DFT results

* antipolar o-Hf0.5Zr0.5O2 (211) film (Pbca, freestanding, 2 cation layers thick), Miller indices referred to a 10.0 × 5.2 × 5.1 Å cell, alternating Hf and Zr planes, clean surface: PBEsol on r2SCAN+rVV10 geometries (remark: not checked against measurements; it may have no barrier to the lower form; only metastable) γ_surf (mean of both faces) 1.24 J m⁻², E − E(bulk monoclinic P21/c) 914.1 meV per cation, unsigned vacuum potential jump ΔV_vac between opposite faces 0.03 eV
* substrate-free HfO2 film 6 cation layers thick, cut parallel to the (100) plane of the monoclinic P21/c crystal, +1.5% equibiaxial strain, adsorbate-free: LDA on r2SCAN+rVV10 geometries (remark: not checked against measurements) γ_surf (mean of both faces, relative to the equally strained crystal) 1.97 J m⁻², energy with respect to strain-free monoclinic bulk (P21/c) 611.7 meV per cation, total energy of the uncleaved crystal at matching strain relative to that of undeformed monoclinic bulk (space group P21/c) 37.4 meV per cation, unsigned vacuum potential jump ΔV_vac between opposite faces 0.00 eV
* a free-standing (010) film of 6 cation layers cut from monoclinic (P21/c) ZrO2, 1×2 cell, bare: PBEsol on r2SCAN+rVV10 geometries (remark: not checked against measurements) γ_surf (mean of both faces) 1.33 J m⁻², E − E(bulk monoclinic P21/c) 371.1 meV per cation, unsigned vacuum potential jump ΔV_vac between opposite faces 0.00 eV